| formula | symmetry | case | functional | isotropic ¹¹B hyperfine coupling a [MHz] | axial ¹¹B hyperfine coupling b (A∥ = a + 2b) [MHz] | quadrupole coupling eQVzz/h of ¹¹B [MHz] | net spin on the atom (in its Voronoi cell) [electrons] |
|---|---|---|---|---|---|---|---|
| h-boron nitride | No. 194 | N vacancy next to a Be atom occupying a B lattice site, at the measured lattice, charge -1, spin 1/2, about C2v symmetry, nucleus: B with 2 N at 1.47 to 1.52 Å, with the most spin, mean of 2 alike | PBEsol on HSE06 geometries | 10.5 | 16.0 | 1.75 | 0.269 |